DFT results

When bcc elemental antimony is calculated with r2SCAN+rVV10, the modulus of elasticity in shear is 21.6 GPa, the tensile modulus is 58.4 GPa, the Poisson's ratio ν is 0.36, the calculated density is 7.63 g/cm³, the K is 67.2 GPa and the universal anisotropy is 0.02. When Sb (rhombohedral, R-3m) is measured, the Young's modulus is 78 GPa and the Poisson's ratio is 0.33 (polycrystal, derived from measured elastic moduli). When Sb (trigonal, R-3m) is measured, the shear modulus is 20 GPa and the bulk modulus is 42 GPa. When Sb (α, R-3m) is measured, the density is 6684 kg/m³ (293 K). We ran r2SCAN meta-GGA on tetragonal Zr₂Si₂TeS [No. 99] and found that its modulus of elasticity in shear is 60.9 GPa, its tensile modulus is 143 GPa, its Poisson's ratio ν is 0.17, its calculated density is 5.53 g/cm³, its K is 59.7 GPa and its universal anisotropy is 1.8. When hexagonal Y₂CuGa₂Ge [No. 187] is calculated with r2SCAN meta-GGA, the modulus of elasticity in shear is 57.3 GPa, the tensile modulus is 141 GPa, the Poisson's ratio ν is 0.23, the calculated density is 6.23 g/cm³, the K is 84.0 GPa and the universal anisotropy is 0.26. We ran r2SCAN meta-GGA on tetragonal Ti₉In₂Ga [No. 123] and found that its modulus of elasticity in shear is 34.3 GPa, its tensile modulus is 92.4 GPa, its Poisson's ratio ν is 0.35, its calculated density is 5.59 g/cm³, its K is 101 GPa and its universal anisotropy is 14. When SrPdPtIn5 [Imm2] is calculated with r2SCAN meta-GGA, the modulus of elasticity in shear is 31.0 GPa, the tensile modulus is 80.8 GPa, the Poisson's ratio ν is 0.30, the calculated density is 8.46 g/cm³, the K is 67.8 GPa and the universal anisotropy is 0.16. We ran r2SCAN meta-GGA on HfVFe4 [F-43m] and found that its modulus of elasticity in shear is 79.8 GPa, its tensile modulus is 203 GPa, its Poisson's ratio ν is 0.27, its calculated density is 9.19 g/cm³, its K is 149 GPa and its universal anisotropy is 0.42. We ran r2SCAN meta-GGA on tetragonal Pr₄Si₂O₇Se₃ [No. 141] and found that its modulus of elasticity in shear is 50.3 GPa, its tensile modulus is 131 GPa, its Poisson's ratio ν is 0.30, its calculated density is 5.92 g/cm³, its K is 111 GPa and its universal anisotropy is 0.25. We ran r2SCAN meta-GGA on Ca2ScPt7Si3 [I-4m2] and found that its modulus of elasticity in shear is 57.1 GPa, its tensile modulus is 152 GPa, its Poisson's ratio ν is 0.33, its calculated density is 11.5 g/cm³, its K is 153 GPa and its universal anisotropy is 0.12. When monoclinic YCuTeS [No. 14] is calculated with r2SCAN meta-GGA, the modulus of elasticity in shear is 28.7 GPa, the tensile modulus is 75.2 GPa, the Poisson's ratio ν is 0.31, the calculated density is 5.96 g/cm³, the K is 60.6 GPa and the universal anisotropy is 2.5. When Ba8GaSn2 [C2/m] is calculated with r2SCAN meta-GGA, the modulus of elasticity in shear is 9.9 GPa, the tensile modulus is 24.6 GPa, the Poisson's ratio ν is 0.25, the calculated density is 4.64 g/cm³, the K is 15.9 GPa and the universal anisotropy is 0.54. When orthorhombic ScRu₄Ga₃ [No. 47] is calculated with r2SCAN meta-GGA, the modulus of elasticity in shear is 93.1 GPa, the tensile modulus is 242 GPa, the Poisson's ratio ν is 0.30, the calculated density is 9.66 g/cm³, the K is 198 GPa and the universal anisotropy is 0.07. We ran r2SCAN meta-GGA on orthorhombic Sr₄GaSn₃ [No. 25] and found that its modulus of elasticity in shear is 25.5 GPa, its tensile modulus is 61.8 GPa, its Poisson's ratio ν is 0.21, its calculated density is 4.74 g/cm³, its K is 35.9 GPa and its universal anisotropy is 0.17.